When the reaction O-[C3H9Si]* + Ir(MeCp)(chd) → O-Ir(chd)* + [C3H9Si]MeCp (Ir(MeCp)(chd) = (1,3-cyclohexadiene)(methylcyclopentadienyl)iridium) at a full inhibitor layer of (dimethylamino)trimethylsilane (bound by SiMe3(NMe2) + H* → SiC3H9* + C2H7N; 2.8 per nm²), less one molecule per cell, on amorphous SiO2 with 4.1 OH per nm² (1.45 nm² cell, gas at 10 Pa) is calculated with transition-state theory on r²SCAN+rVV10 (remark: not checked against measurements; from a constrained structure, not a true saddle; one patch of a glass that a learned potential made; the final products' energy is unknown; the slab has a lower form; with estimated vibrations), the log10 of the net rate per site in s⁻¹ at 150 °C, ignoring competing reactions is -34.4, the log10 of the net rate per site in s⁻¹ at 250 °C, ignoring competing reactions is -28.2 and the log10 of the net rate per site in s⁻¹ at 350 °C, ignoring competing reactions is -23.9.